{"formula": "Li2KSb (010) surface", "sg": "Pmmn", "case": "14.0 Å thick film", "xc": "HSE06 hybrid DFT", "VBM depth below vacuum [eV]": 3.31}
{"formula": "BaSeS", "sg": "Cmcm", "case": "sheet, 3 layers", "xc": "rVV10", "VBM depth below vacuum [eV]": 4.66}
{"formula": "AlGa4P4As (100) surface", "sg": "I-4m2", "case": "7.8 Å thick film", "xc": "HSE12", "VBM depth below vacuum [eV]": 5.92}
{"formula": "Na2KP (010) surface", "sg": "Pmmn", "case": "12.8 Å thick film", "xc": "HSE06 hybrid DFT", "VBM depth below vacuum [eV]": 2.89}
{"formula": "Hf2SnS4Se2", "sg": "Cm", "case": "sheet, 2 layers", "xc": "r2SCAN+D3(BJ)", "remark": "doubtful", "VBM depth below vacuum [eV]": 6.35}
{"formula": "Cd2Mg2S3Te (11-20) surface", "sg": "P3m1", "case": "4.2 Å thick film", "xc": "DFT-LDA", "VBM depth below vacuum [eV]": 6.21}
{"formula": "PbSr4S5 (100) surface", "sg": "I4/mmm", "case": "6.3 Å thick film", "xc": "GAM", "VBM depth below vacuum [eV]": 3.73}
{"formula": "CuGd3O6 (110) surface", "sg": "P-1", "case": "8.8 Å thick film", "xc": "DFT (PBEsol)", "VBM depth below vacuum [eV]": 5.50}
{"formula": "La3NPSb", "sg": "P21/m", "case": "(110) surface, 11.5 Å film", "xc": "r2SCAN+SOC", "VBM depth below vacuum [eV]": 3.53}
{"formula": "SrGeF6 (110) surface", "sg": "Fm-3m", "case": "5.9 Å thick film", "xc": "r2SCAN meta-GGA", "VBM depth below vacuum [eV]": 8.89}
{"formula": "CdAg2SiSe2Te2 (110) surface", "sg": "Fmm2", "case": "12.1 Å thick film", "xc": "DFT-LDA", "remark": "doubtful: the cells may differ in a second way, such as a distortion that only some of them made, so their differences needn't come from the stated change", "VBM depth below vacuum [eV]": 5.61}
{"formula": "AgSnCl3", "sg": "R-3", "case": "(10-10) surface, 4.1 Å film", "xc": "HSE06 hybrid DFT", "VBM depth below vacuum [eV]": 6.86}
{"formula": "HgZnO2", "sg": "R-3m", "case": "(11-20) surface, 6.4 Å film", "xc": "r2SCAN+D4", "VBM depth below vacuum [eV]": 5.95}
{"formula": "Hf2N2O (100) surface", "sg": "C2/m", "case": "17.7 Å thick film", "xc": "DFT (PBEsol)", "VBM depth below vacuum [eV]": 4.87}
{"formula": "corundum-type In2O3", "sg": "R-3c", "case": "(11-20) surface, 5.5 Å film", "experimental value": "In2O3 (Ia-3): ionisation energy = 8.15 eV", "xc": "r2SCAN meta-GGA", "VBM depth below vacuum [eV]": 6.71}
{"formula": "Li2O (100) surface", "sg": "P42/mnm", "case": "10.7 Å thick film", "xc": "DFT (PBEsol)", "VBM depth below vacuum [eV]": 3.26}
{"formula": "Na3Rb2Br5 (010) surface", "sg": "C2/m", "case": "6.7 Å thick film", "xc": "r2SCAN meta-GGA", "VBM depth below vacuum [eV]": 5.58}
{"formula": "PdAg2O2 (010) surface", "sg": "Immm", "case": "4.5 Å thick film", "xc": "HSE06 hybrid DFT", "VBM depth below vacuum [eV]": 5.56}
{"formula": "Bi4S5Se", "sg": "C2/m", "case": "(010) surface, 4.0 Å film", "xc": "DFT-LDA", "VBM depth below vacuum [eV]": 5.67}
{"formula": "CdGeBr4", "sg": "C2/m", "case": "sheet, 1 layer", "xc": "HSE06 hybrid DFT", "VBM depth below vacuum [eV]": 7.02}
{"formula": "AlBaSiF (100) surface", "sg": "P4/nmm", "case": "4.2 Å thick film", "xc": "r2SCAN meta-GGA", "VBM depth below vacuum [eV]": 3.82}
{"formula": "Si", "sg": "P21/m", "case": "(110) surface, 9.7 Å film, hydrogen-capped", "xc": "r2SCAN meta-GGA", "VBM depth below vacuum [eV]": 4.88}
{"formula": "MoMg3N4 (110) surface", "sg": "C2/m", "case": "11.2 Å thick film", "xc": "AM05", "VBM depth below vacuum [eV]": 4.13}
{"formula": "ZrSSe", "sg": "Pmn21", "case": "two-dimensional crystal, 3-layer stack", "xc": "r2SCAN+D3(BJ)-ATM", "remark": "doubtful", "VBM depth below vacuum [eV]": 6.19}
{"formula": "Cd2OSe", "sg": "Pnma", "case": "(100) surface, 6.0 Å film", "xc": "HSE06 hybrid DFT", "VBM depth below vacuum [eV]": 5.45}
{"formula": "LaNa3Cl6 (10-10) surface", "sg": "R-3", "case": "8.1 Å thick film", "xc": "DFT (PBEsol)", "VBM depth below vacuum [eV]": 6.91}
{"formula": "Cd3PbS4 (010) surface", "sg": "Cm", "case": "4.2 Å thick film", "xc": "DFT (PBEsol)", "remark": "doubtful: this method may have relaxed the cell to another structure than the given one", "VBM depth below vacuum [eV]": 5.64}
{"formula": "Bi3InS6", "sg": "P21/m", "case": "(010) surface, 4.0 Å film", "xc": "r2SCAN meta-GGA", "VBM depth below vacuum [eV]": 5.72}
{"formula": "KAsF6 (11-20) surface", "sg": "R-3m", "case": "7.5 Å thick film", "xc": "HSE06 hybrid DFT", "VBM depth below vacuum [eV]": 11.34}
{"formula": "TiZr2Se6", "sg": "P-31m", "case": "two-dimensional crystal, 1 monolayer", "xc": "DFT-LDA", "VBM depth below vacuum [eV]": 5.59}
{"formula": "MoWSe2Te2", "sg": "Cm", "case": "two-dimensional crystal, 3-layer stack", "xc": "optB88-vdW", "remark": "doubtful", "VBM depth below vacuum [eV]": 4.93}
{"formula": "K3CrH6", "sg": "Fm-3m", "case": "(110) surface, 5.9 Å film", "xc": "r2SCAN meta-GGA", "VBM depth below vacuum [eV]": 3.65}